Simulation summary

We ran DFT (r2SCAN) on HfTi2NiPd3As4 in Pm and found that its partial DOS of Hf 5d states at E_F per eV and Hf atom is 0.29, its partial DOS of Ti 3d states at E_F per eV and Ti atom is 0.57, its partial DOS of Ni 3d states at E_F per eV and Ni atom is 0.22, its partial DOS of Pd 4d states at E_F per eV and Pd atom is 0.082, its partial DOS of As 4s states at E_F per eV and As atom is 0.005 and its partial DOS of As 4p states at E_F per eV and As atom is 0.066.
We ran DFT (r2SCAN) on CaPtIn in P-62m and found that its partial DOS of Ca 3d states at E_F per eV and Ca atom is 0.33, its partial DOS of Pt 5d states at E_F per eV and Pt atom is 0.21, its partial DOS of In 5s states at E_F per eV and In atom is 0.069 and its partial DOS of In 5p states at E_F per eV and In atom is 0.63.
When TiTa2Si in Cmcm is calculated with DFT (r2SCAN), the partial DOS of Ti 3d states at E_F per eV and Ti atom is 0.74, the partial DOS of Ta 5d states at E_F per eV and Ta atom is 0.65 and the partial DOS of Si 3p states at E_F per eV and Si atom is 0.081.
We ran DFT (r2SCAN) on Sr2Zn2SnSi in P-6m2 and found that its partial DOS of Sr 4d states at E_F per eV and Sr atom is 0.39, its partial DOS of Zn 3d states at E_F per eV and Zn atom is 0.004, its partial DOS of Sn 5s states at E_F per eV and Sn atom is 0.003, its partial DOS of Sn 5p states at E_F per eV and Sn atom is 0.22 and its partial DOS of Si 3p states at E_F per eV and Si atom is 0.053.
When Ca6Ag16P in Im-3m is calculated with DFT (r2SCAN), the partial DOS of Ca 3d states at E_F per eV and Ca atom is 0.37, the partial DOS of Ag 4d states at E_F per eV and Ag atom is 0.040 and the partial DOS of P 3p states at E_F per eV and P atom is 0.20.
We ran DFT (r2SCAN) on ordered Hf0.5Zr0.5Ga in Amm2 and found that its partial DOS of Hf 5d states at E_F per eV and Hf atom is 0.81, its partial DOS of Zr 4d states at E_F per eV and Zr atom is 0.86, its partial DOS of Ga 4s states at E_F per eV and Ga atom is 0.004 and its partial DOS of Ga 4p states at E_F per eV and Ga atom is 0.12.
We ran DFT (r2SCAN) on La3Pt5 in C2/m and found that its partial DOS of La 5d states at E_F per eV and La atom is 0.42, its partial DOS of La 4f states at E_F per eV and La atom is 0.042 and its partial DOS of Pt 5d states at E_F per eV and Pt atom is 0.17.
When K3NaOs2O9 in P63/mmc is calculated with DFT (r2SCAN), the partial DOS of Os 5d states at E_F per eV and Os atom is 0.47 and the partial DOS of O 2p states at E_F per eV and O atom is 0.10.
When La2AgSn3 in Fmmm is calculated with DFT (r2SCAN), the partial DOS of La 5d states at E_F per eV and La atom is 0.65, the partial DOS of La 4f states at E_F per eV and La atom is 0.066, the partial DOS of Ag 4d states at E_F per eV and Ag atom is 0.039, the partial DOS of Sn 5s states at E_F per eV and Sn atom is 0.026 and the partial DOS of Sn 5p states at E_F per eV and Sn atom is 0.14.
When MgRhGe in P4/nmm is calculated with DFT (r2SCAN), the partial DOS of Rh 4d states at E_F per eV and Rh atom is 0.42, the partial DOS of Ge 4s states at E_F per eV and Ge atom is 0.062 and the partial DOS of Ge 4p states at E_F per eV and Ge atom is 0.47.
When Sc4CoNi2 in R-3m is calculated with DFT (r2SCAN), the partial DOS of Sc 3d states at E_F per eV and Sc atom is 0.42, the partial DOS of Co 3d states at E_F per eV and Co atom is 0.20 and the partial DOS of Ni 3d states at E_F per eV and Ni atom is 0.23.
When TaMoCo6 in Pmm2 is calculated with DFT (r2SCAN), the partial DOS of Ta 5d states at E_F per eV and Ta atom is 0.33, the partial DOS of Mo 4d states at E_F per eV and Mo atom is 0.53 and the partial DOS of Co 3d states at E_F per eV and Co atom is 0.47.
We ran DFT (r2SCAN) on Nb5Rh4Cu in P4/mmm and found that its partial DOS of Nb 4d states at E_F per eV and Nb atom is 1.08, its partial DOS of Rh 4d states at E_F per eV and Rh atom is 0.44 and its partial DOS of Cu 3d states at E_F per eV and Cu atom is 0.22.
When YIr4Sn6 in I-42m is calculated with DFT (r2SCAN), the partial DOS of Y 4d states at E_F per eV and Y atom is 0.63, the partial DOS of Ir 5d states at E_F per eV and Ir atom is 0.31, the partial DOS of Sn 5s states at E_F per eV and Sn atom is 0.030 and the partial DOS of Sn 5p states at E_F per eV and Sn atom is 0.21.
When TaRh2Pt in P4/mmm is calculated with DFT (r2SCAN), the partial DOS of Ta 5d states at E_F per eV and Ta atom is 0.16, the partial DOS of Rh 4d states at E_F per eV and Rh atom is 0.93 and the partial DOS of Pt 5d states at E_F per eV and Pt atom is 0.60.
When Er4YAl15 in R-3m is calculated with DFT (r2SCAN), the partial DOS of Er 5d states at E_F per eV and Er atom is 0.42, the partial DOS of Y 4d states at E_F per eV and Y atom is 0.35 and the partial DOS of Al 3p states at E_F per eV and Al atom is 0.18.
We ran DFT (r2SCAN) on Nb5Rh4Pt in P4/mmm and found that its partial DOS of Nb 4d states at E_F per eV and Nb atom is 1.00, its partial DOS of Rh 4d states at E_F per eV and Rh atom is 0.43 and its partial DOS of Pt 5d states at E_F per eV and Pt atom is 0.26.
When Pr3TiSb5 in P6_3/mcm is calculated with r2SCAN+rVV10, the partial DOS of Pr 5d states at E_F per eV and Pr atom is 0.26, the partial DOS of Ti 3d states at E_F per eV and Ti atom is 0.62, the partial DOS of Sb 5s states at E_F per eV and Sb atom is 0.010 and the partial DOS of Sb 5p states at E_F per eV and Sb atom is 0.32.
We ran DFT (r2SCAN) on Pd2AuZn4 in I4/mmm and found that its partial DOS of Pd 4d states at E_F per eV and Pd atom is 0.13, its partial DOS of Au 5d states at E_F per eV and Au atom is 0.070 and its partial DOS of Zn 3d states at E_F per eV and Zn atom is 0.006.
We ran DFT (r2SCAN) on Mn2RhSi in F-43m and found that its partial DOS of Mn 3d states at E_F per eV and Mn atom is 0.80, its partial DOS of Rh 4d states at E_F per eV and Rh atom is 0.64 and its partial DOS of Si 3p states at E_F per eV and Si atom is 0.43.
When Pu2Os3Si in R-3m is calculated with DFT (r2SCAN), the partial DOS of Pu 6d states at E_F per eV and Pu atom is 0.37, the partial DOS of Pu 5f states at E_F per eV and Pu atom is 2.73, the partial DOS of Os 5d states at E_F per eV and Os atom is 0.77 and the partial DOS of Si 3p states at E_F per eV and Si atom is 0.15.
We ran DFT (r2SCAN) on VNiRhGa in I-4m2 and found that its partial DOS of V 3d states at E_F per eV and V atom is 0.70, its partial DOS of Ni 3d states at E_F per eV and Ni atom is 0.30, its partial DOS of Rh 4d states at E_F per eV and Rh atom is 0.26, its partial DOS of Ga 4s states at E_F per eV and Ga atom is 0.008 and its partial DOS of Ga 4p states at E_F per eV and Ga atom is 0.11.
We ran r2SCAN+rVV10 on Ga4BiSb2Te in I-42m and found that its partial DOS of Ga 4s states at E_F per eV and Ga atom is 0.19, its partial DOS of Ga 4p states at E_F per eV and Ga atom is 0.17, its partial DOS of Bi 6s states at E_F per eV and Bi atom is 0.11, its partial DOS of Bi 6p states at E_F per eV and Bi atom is 0.23, its partial DOS of Sb 5s states at E_F per eV and Sb atom is 0.053 and its partial DOS of Sb 5p states at E_F per eV and Sb atom is 0.20.
When V7Zn in R-3m is calculated with DFT (r2SCAN), the partial DOS of V 3d states at E_F per eV and V atom is 0.93 and the partial DOS of Zn 3d states at E_F per eV and Zn atom is 0.027.